First-principles data

With HSE06, we obtain for interstitial O near the monoclinic HfO₂(001)/amorphous SiO₂ interface (d = 0.1 Å from interface 2 into a-SiO₂, bonding: 2 Si (q = 0), 2 Si (q = -2)) (remark: one site in one model; the defect moves or rebonds away from this site) a net spin moment (charge state 0) of 0.00 μB, a length of the O atom's shortest bond, to Si (charge state 0) of 1.597 Å and an intrinsic atomic orbital (IAO) charge of the O atom (charge state 0) of -0.90 e.

Calculations on V_O + N near the interface of amorphous Al₂O₃ on beta-Ga₂O₃(2̄01) (1.1 Å into β-Ga₂O₃ from interface 1) with HSE06 (remark: one site in one model) yield a net spin moment (charge state +1) of 0.00 μB, a length of the N atom's shortest bond, to O (charge state +1) of 1.494 Å and an intrinsic atomic orbital (IAO) charge of the N atom (charge state +1) of -0.48 e.

With HSE06, we obtain for C_O with added H near the a-HfO₂/a-In₂O₃ interface (6.4 Å into the a-In₂O₃ from interface 1) (remark: one site in one model) a net spin moment (charge state +4) of 1 μB and a largest Hirshfeld spin of one atom, on C (charge state +4) of 0.33 μB.

With HSE06, we obtain for an N dangling bond (backed by two Si) with Se in place of the N near the interface of Si₃N₄ on the polar faces of Al₀.₂₅Ga₀.₇₅N (interface 2, Al₀.₂₅Ga₀.₇₅N (0001̄) (N face)/amorphous Si₃N₄, d = 1.8 Å into the Si₃N₄) (remark: one site in one model) a net spin moment (charge state +2) of 0.00 μB, a length of the Se atom's shortest bond, to N (charge state +2) of 2.001 Å and an intrinsic atomic orbital (IAO) charge of the Se atom (charge state +2) of 0.20 e.